Simulation summary

PBE0-D3(BJ)/SMD//B3LYP-D4 predicts that the aqueous cleavage of the Ge-Ge bond of GeH2F-GeH3 (a cluster model of germanium) by HF2⁻ (3 further explicit waters, etchant at 1 mol/L, associative path) (remark: this method missed its lab check) has a Gibbs energy of the reactant complex relative to the separated reactants (25 °C) of 30.9 kJ/mol, a Gibbs energy of the first intermediate relative to the separated reactants (adduct, 25 °C) of 32.6 kJ/mol, a Gibbs energy of the second transition state relative to the separated reactants (Ge-F forms, Ge-Ge breaks and H transfer, 25 °C) of 135.4 kJ/mol, a Gibbs energy of the second intermediate relative to the separated reactants (with the bond broken and a new group on the center, 25 °C) of 122.8 kJ/mol, a Gibbs energy of the third transition state relative to the separated reactants (H transfer, 25 °C) of 124.4 kJ/mol and a Gibbs energy of the product complex relative to the separated reactants (25 °C) of 18.4 kJ/mol.

DFT (r2SCAN) gives the indium-vacancy pair (In<sub>Ga</sub>–V<sub>N</sub>) in Ga1 N1 (overall spin moment 1 μB when the defect charge is +2, 0 μB when it is +1) (remark: one charge would lose its carrier to a band; this method missed its lab check) a transition level above valence band (+2/+1) of -0.42 eV and a transition level below conduction band (+2/+1) of 2.79 eV.

transition-state theory with Eckart tunneling on PBE0-D3(BJ)//ωB97X-D3(BJ) predicts that the gas-phase protolysis Ir(EtCp)(chd) + N2H4 → Ir(NH2NH)(chd) + EtCpH (EtCpH: 1-ethylcyclopentadiene, chd: 1,3-cyclohexadiene) (remark: the same calculation in ωB97M-V missed its lab check on rates) has a log10 of the rate constant in cm³ molecule⁻¹ s⁻¹ (100 °C, high-pressure limit) of -33.9, a log10 of the rate constant in cm³ molecule⁻¹ s⁻¹ (200 °C, high-pressure limit) of -29.8, a log10 of the rate constant in cm³ molecule⁻¹ s⁻¹ (300 °C, high-pressure limit) of -27.1 and a log10 of the rate constant in cm³ molecule⁻¹ s⁻¹ (400 °C, high-pressure limit) of -25.1.

transition-state theory on rev-vdW-DF2//r2SCAN+rVV10 gives the reaction [C5H7O2]* + HfI4 → I* + [C5H7O2]HfI3* at a full inhibitor layer of acetylacetone (enol) (bound by Hacac → C5H7O2* + ½ H2; 2.7 per nm²) on clean Cu(111) (A = 1.48 nm², P = 10 Pa) (remark: not checked against measurements; a product has no bond to the surface, and might desorb; from a constrained structure, not a true saddle; the top may be a constrained point on the way into the layer; with estimated vibrations) a log10 of the net rate per site in s⁻¹, ignoring competing reactions (150 °C) of -1.4, a log10 of the net rate per site in s⁻¹, ignoring competing reactions (250 °C) of -1.6 and a log10 of the net rate per site in s⁻¹, ignoring competing reactions (350 °C) of -1.6.

r2SCAN+rVV10 gives a surface O atom (bonded to 2 Hf, and to C of the adsorbate; 0.9 Å below the adsorbate-free surface's top heavy atom) beside intact adsorbed MeCHO on hydroxylated monoclinic HfO2(-111), with 2.3 terminal OH and 2.3 bridging OH per nm² (coverage 0.76 per nm²) (remark: a bond of the surface opens) a shortest bond length O-Hf of 2.14 Å, a longest bond length O-Hf of 2.17 Å and a bond length O-C (to the adsorbate) of 1.47 Å.

rev-vdW-DF2//r2SCAN+rVV10 gives the reaction Mo(PhEt)2 → C16H19Mo* + H* (by C-H scission, on the surface's metal atoms; Mo(PhEt)2 = bis(ethylbenzene)molybdenum) at a full inhibitor layer of butanethiol (bound by BuSH → C4H9S* + ½ H2; 5.6 per nm²) on bare TiN(100) slab (lateral cell area: 1.78 nm²) (remark: not checked against measurements; from a constrained structure, not a true saddle; its electronic state is in doubt; the inhibitors move aside, over an unknown barrier; the reference layer relaxed to a lower form) an activation barrier (from the adsorbed state) of 4.71 eV.

HSE06 on r2SCAN geometries predicts that an O atom (bonded to 1 In, 1 Ga and 1 Zn; to 2 In, 1 Ga and 1 Zn without the defect; 2.15 Å from the defect) at an O vacancy (charge +2; the missing O was bonded to 2 In, 1 Ga and 1 Zn; nearest metals Zn at 2.1 Å, In at 2.5 Å, In at 2.5 Å, Ga at 2.7 Å and In at 3.5 Å) in amorphous indium gallium zinc oxide with an atomic ratio of In:Ga:Zn = 3:1:1 (remark: such values missed their lab check; a learned potential made the glass; includes a lasting rearrangement of the glass) has a quadrupole coupling C_Q of ¹⁷O of 5.00 MHz.

RPBE//rev-vdW-DF2 predicts that CHCCHC* → CCHC* + CH* on Ni(111) has an activation barrier from the adsorbed reactant of 1.29 eV.

hybrid DFT (HSE06) gives the hydrogen-oxygen pair (H<sub>i</sub>–O<sub>i</sub>) in bixbyite In<sub>2</sub>O<sub>3</sub> in #206 (charge 0, spin 1/2, about C1 symmetry, nucleus: H with 1 O at 0.98 Å, part of the defect, 3.44 Å from the atom with the most spin) (remark: this charge is never the stable one) an isotropic ¹H hyperfine coupling a of 0.72 MHz, an axial ¹H hyperfine coupling b (A∥ = a + 2b) of 1.75 MHz and a net spin on the atom (in its Voronoi cell) of 0.001 electrons.

DFT (r2SCAN) predicts that Mo_Ru at the Σ3 (112)[1-10] STGB in CsCl-type RuAl (most open Ru substitutional site, solute coverage 1/0.87 nm⁻²) (remark: not checked against measurements; the host has moments that may be an artifact) has a segregation energy from a substitutional site in bulk RuAl (negative if bound) of 0.00 eV.

HSE06 (relaxed in HSE06) predicts that N on O's site in amorphous InGaZnO4 of low density (4.75 g/cm³) (at an O site originally bonded to Ga at 1.84 Å, In at 2.04 Å, In at 2.11 Å) (remark: a learned potential made the glass; not checked against measurements, and a related check on crystals missed; one site in one model) has a transition level below conduction band (0/-1) of 0.73 eV and a transition level above valence band (0/-1) of 1.83 eV.

RPBE ΔSCF on r2SCAN+rVV10 geometries predicts that a Si atom (bonded to N and 3 C; one of 2 alike) of intact adsorbed SiMe3(NHSiMe3) on clean W(110) (adsorbate coverage of 0.88 per nm²) (remark: not checked against measurements; at best metastable, as a reacted form is lower) has a core-level Si 2p3/2 binding-energy shift (relative to Si bonded to N and 3 C in gaseous SiMe3(NHSiMe3), after adding the adsorbate-free surface's work function) of 0.02 eV.

ωB97X-D3(BJ) gives gaseous Si(OH)4 (name: tetrahydroxysilane) a zero-point energy of 1.586 eV.

DD-r2SCAN predicts that a substitutional sulfur impurity at the oxygen site in baddeleyite (ZrO<sub>2</sub>) (3-fold Zr-coordinated O site, mean distance 2.09 Å, total magnetic moment 1 μB for q = +1 and 0 μB for q = 0) (remark: it has rearranged away from the named sites; one charge is never the lowest (negative U); such barriers missed their lab check, and real ones can be far lower) has a Marcus capture barrier (electron capture at charge +1) of 1.57 eV.

harmonic transition-state theory on RPBE//rev-vdW-DF2 gives the splitting of surface-bound Ta(NH<sub>3</sub>)I<sub>3</sub> into surface-bound TaI<sub>3</sub> and NH<sub>3</sub> on the nitrogen-terminated (10-11) face of the epsilon phase of TaN (remark: only an estimate, as no saddle converged) a log10 of the forward rate constant in s⁻¹ (200 °C) of 8.6, a log10 of the forward rate constant in s⁻¹ (300 °C) of 9.6, a log10 of the forward rate constant in s⁻¹ (400 °C) of 10.3 and a log10 of the backward rate constant in s⁻¹ (300 °C, per site at unit coverages) of 2.9.

transition-state theory on optB88-vdW//r2SCAN+rVV10 gives the reaction N-H* + SiCl4 → N-SiCl3* + HCl on amorphous Si<sub>3</sub>N<sub>4</sub> film surface with NH<sub>2</sub> and NH site densities of 4.3 and 4.3 nm⁻², respectively (A = 1.16 nm², P = 10 Pa) (remark: r2SCAN+rVV10 missed its lab check on sticking probabilities; its edge-sharing tetrahedra may be unusually reactive; one patch of a glass that a learned potential made; the adsorbed by-product has given its proton to another atom; the slab has a lower form) a log10 of the reverse rate constant in s⁻¹ (250 °C) of -0.9.

ωB97M-V//ωB97X-D3(BJ) predicts that the gas-phase protolysis Ti(N(CH3)2)4 + NH3 → Ti(N(CH3)2)3(NH2) + HN(CH3)2 (remark: this method missed its lab check on activation energies) has an activation enthalpy at 298 K (from separated reactants, singlet path) of 47.7 kJ/mol.

DFT (r2SCAN) predicts that a substitutional tungsten impurity at the carbon site in beta-SiC (charge state +4, W relaxed off-center, resembling an interstitial–vacancy pair) has a displacement of W from the lattice site of 1.48 Å.

detailed balance with unit sticking on rev-vdW-DF2 predicts that NH<sub>3</sub>(ads) on Pt(111) (remark: this method missed its lab check on binding energies) has a log10 of the desorption rate constant in s⁻¹ (200 °C) of 3.8, a log10 of the desorption rate constant in s⁻¹ (300 °C) of 5.8 and a log10 of the desorption rate constant in s⁻¹ (400 °C) of 7.1.

one-shot HSE06 on r2SCAN+rVV10 orbitals and geometries gives an unsupported ultrathin film of alpha-phase Al<sub>2</sub>O<sub>3</sub> (corundum, R-3c) consisting of 8 cation layers parallel to (01-12) (orientation given for a 4.8 × 4.8 × 13.0 Å bulk cell, each surface carrying 1 adsorbed HCl per 24 Å²) (remark: not checked against measurements; sensitive to the arrangement of H; the k-mesh can miss a band edge) an electron affinity (from the bulk band edge, mean of both faces) of 1.79 eV.

DFT-PBEsol predicts that baddeleyite-type (P21/c) HfO<sub>2</sub> with 1.56% of O sites left empty and no charge compensation of the vacancies (epitaxially matched to polar-phase (111) at +2% in-plane biaxial strain, oriented to minimize its own energy, Hf<sub>32</sub>O<sub>63</sub> cell) (remark: not checked against measurements) has an energy relative to the polar Pca21 film of -19.0 meV per formula unit.

LAK on r2SCAN geometries predicts that a Zn atom (neighbours O at 1.87, 1.94 and 1.95 Å; nearest metal Zn at 2.98 Å; 2.09 Å from the defect) at an O vacancy (charge +1; the missing O was bonded to 1 Ga and 3 Zn; nearest metals Ga at 2.0 Å, Zn at 2.1 Å, Zn at 2.3 Å, Zn at 2.4 Å and Zn at 3.5 Å) in amorphous GaZnO_x (Ga/Zn = 1/2) (remark: a learned potential made the glass; this form is never the stable one in HSE06) has a net s spin on the atom (in its PAW sphere) of 0.006 electrons, a net p spin on the atom (in its PAW sphere) of 0.013 electrons and a net d spin on the atom (in its PAW sphere) of 0.013 electrons.

RPBE gives the Al-terminated θ-CuAl2(110) / Si-terminated fluorite NiSi2(111) junction (stack given from the bottom upwards, 4:7 matched surface cells, coherency strain up to 2.5%, azimuthal misorientation 9° between successive crystals' close-packed rows) (remark: the same calculation in r2SCAN missed its lab check; an idealized interface; a lower structure may exist) a work of adhesion (between the lower CuAl2 and the upper NiSi2) of 1.22 J/m².

PBEsol + Landauer transport gives Cl substituting for Al at the (211) twin boundary in θ-CuAl2 (solute coverage 1.36 atoms/nm²) (remark: the same calculation in r2SCAN missed its lab check on pure metals' clean boundaries; may include another fault beside the boundary; may not be converged) a specific resistance added to the clean boundary's of 0.063 fΩ m², a specific resistance of 0.929 fΩ m², a mean electron reflection probability of 47.9 % and a Landauer conductance per area of 0.5148 ×10¹⁵ S/m².

RPBE//r2SCAN+rVV10 gives the reaction O-H* + Sn(tBu)(NMe2)3 → O-Sn(tBu)(NMe2)2* + HNMe2 (first ligand exchange) on hydroxylated α-cristobalite SiO<sub>2</sub>(101) with 4.9 single silanols per nm² (1.63 nm² slab cell) (remark: r2SCAN+rVV10 missed its lab check on barriers; no saddle was found; the barrier from the intact adsorbed state is unknown) an overall barrier (largest rise from any state to a later one, desorption included) of 0.05 eV.

B2GP-PLYP-D3(BJ)//ωB97X-D3(BJ) predicts that gas-phase NH<sub>3</sub>⁺ formation via e⁻ + InCl(NH<sub>3</sub>) → InCl + NH<sub>3</sub>⁺ + 2e⁻ (remark: not checked against measurements) has a thermochemical threshold energy at 0 K of 10.49 eV.

r2SCAN ΔSCF predicts that an O atom (of a hydroxyl; neighbours Zn at 1.96 Å (which has 4 O), In at 2.22 Å (6 O); H at 0.968 Å; 0.97 Å from the defect) at interstitial H (charge -1; as a hydroxyl; nearest metals Zn at 2.4 Å, Ga at 2.9 Å, In at 2.9 Å, In at 2.9 Å and In at 3.0 Å) in amorphous In-Ga-Zn oxide (In:Ga:Zn = 2:1:1) (remark: a learned potential made the glass; it may ionize in a larger cell; metals trap two of the electrons, and in HSE06 such forms are almost never as stable as charge +1; without the cell's charged background, about 0.2 eV higher per unit of positive charge) has a core-level O 1s binding-energy shift (relative to its element's mean in the defect-free film) of 0.28 eV.

hybrid DFT (HSE06) gives a Ge dangling bond (backed by three Si) near the interface of SiO2 on relaxed Si0.75Ge0.25(001) (0.5 Å into the Si0.75Ge0.25 from interface 2, total charge 0, reaction: Ge• + H2 → Ge-H + H) (remark: one path at one site in one model; the released atom ends up bonded, not free; the reactants have a lower arrangement; this method missed its lab check) a forward barrier of 0.28 eV and a reaction energy (final less initial state) of -0.66 eV.

r2SCAN+rVV10 gives F substituting for O at the 180° domain wall on (010) in ferroelectric orthorhombic (Pca2_1) Hf<sub>0.5</sub>Zr<sub>0.5</sub>O<sub>2</sub> (with the tetragonal pattern reversed and the polar layers in register, which is locally Pbca, cations ordered in planes that alternate along c, charge +1, defect at (0.25, 0.75, 0.25) of the non-polar parent's cell, 3-fold O site, one defect per 53 Å² of wall) (remark: not checked against measurements; uncorrected for its images' field, which can attract the wall) a binding energy to the wall (positive if they attract) of 0.004 eV and a size of its energy difference between the two domains of 0.000 eV.

r2SCAN+rVV10 gives a ferroelectric o-phase (Pca21) Hf<sub>0.5</sub>Zr<sub>0.5</sub>O<sub>2</sub> (001) layer between two grounded Mo (110) contacts (8 cation planes thick, ordered alloy, bcc Mo strained to fit the film, abrupt single-domain model, polarization counted from cubic fluorite, with Al in place of all the outermost cations and 1/2 O removed for each outermost cation at its top interface, polarized away from the top interface, at the interface that the polarization points toward) (remark: not checked against measurements; the film reconstructed here) an areal density of contacts from the film's Hf to the electrode's Mo of 13.9 per nm², a shortest length of contacts from the film's Hf to the electrode's Mo of 2.83 Å and a mean length of contacts from the film's Hf to the electrode's Mo of 3.29 Å.

DFT (r2SCAN) predicts that zinc and silicon co-doped zinc blende Al<sub>0.75</sub>Sc<sub>0.25</sub>N, 2.08 at.% Zn and 2.08 at.% Si on the cation sublattice (cell and ions relaxed to zero stress, single Al<sub>34</sub>Sc<sub>12</sub>SiZnN<sub>48</sub> SQS cell) (remark: not checked against measurements) has a lattice constant a of 4.496 Å.

LAK on r2SCAN geometries predicts that an O atom (bonded to 2 In and 1 Ga at 1.87 to 2.21 Å) in amorphous indium gallium zinc oxide with an atomic ratio of In:Ga:Zn = 2:3:1 (sample 2, generated by quenching, no defect introduced) (remark: such values missed their lab check; a learned potential made the glass) has a quadrupole coupling C_Q of ¹⁷O of 3.70 MHz.